At the HSE06-D3(BJ)//r2SCAN+rVV10 level, the reaction Ru(dmbd)(CO)2* + H2 → Ru(dmbd)(CO)(H2)* + CO on Ru(dmbd)(CO)2* on a-HfO2 (6.7 OH per nm²), formed via Ru(dmbd)(CO)3 → Ru(dmbd)(CO)2* + CO (supercell area of 1.19 nm²) (remark: not checked against measurements; one patch of a glass that a learned potential made; the precursor's own reaction is doubtful) shows a reaction energy (from the separated reactants to the adsorbed products) of 0.99 eV, a reaction energy (from the separated reactants to the separated products) of 1.23 eV and a desorption energy of the gaseous product of 0.24 eV.